Simulation summary

## mackinawite (iron monosulfide) (P4/nmm, no. 129), ISPIN = 1
DFT-r2SCAN results
formation energy from the elements: -0.31 eV/atom
experimental value: FeS (troilite, P-62c): formation enthalpy = -100 kJ/mol (298.15 K)

## Ti2CH (P3m1, no. 156)
DFT-r2SCAN results
formation energy from the elements: -0.79 eV/atom

## TlVO2F2 (P21, no. 4)
PBE0 results
formation energy from the elements: -2.36 eV/atom

## BaGaSnH (P3m1)
r²SCAN+rVV10 results
formation energy from the elements: -0.65 eV/atom

## Cd3O2Cl2 (P21/c, no. 14)
r²SCAN+rVV10 results
formation energy from the elements: -1.36 eV/atom

## Cs2PbF4 (Aea2, no. 41)
DFT-r2SCAN results
formation energy from the elements: -2.75 eV/atom

## Li2ZnSi (F-43m, no. 216)
DFT-r2SCAN results
formation energy from the elements: -0.29 eV/atom

## protactinium(V) chloride (C2/m, no. 12), ISPIN = 1
DFT-r2SCAN results
formation energy from the elements: -2.11 eV/atom
experimental value: PaCl5 (C2/c): formation enthalpy = -1145 kJ/mol (single crystal, 298 K)

## 2H-LiNbSe2
DFT-r2SCAN results
formation energy from the elements: -1.21 eV/atom

## TlSnBr2F (Imm2, no. 44)
r²SCAN+rVV10 results
formation energy from the elements: -1.34 eV/atom

## Ba2Pd (R-3m, no. 166)
DFT-r2SCAN results
formation energy from the elements: -0.45 eV/atom

## TiWMoC3 (R3m)
DFT-r2SCAN results
formation energy from the elements: -0.42 eV/atom